Within r2SCAN ΔSCF, the P_Al defect in wurtzite aluminum nitride (space group P63mc) (charge +2, atom: N with 1 P at 1.69 Å and 3 Al at 2.01 Å, 1.7 Å from the defect) (remark: such values missed their lab check) is found to have a change in nitrogen 1s binding energy from its perfect-crystal value of 2.47 eV, an initial-state component of the nitrogen 1s XPS chemical shift, referenced to the defect-free host of 2.56 eV and a ΔEB(N 1s) due to final-state effects (vs. the pristine host) of -0.09 eV.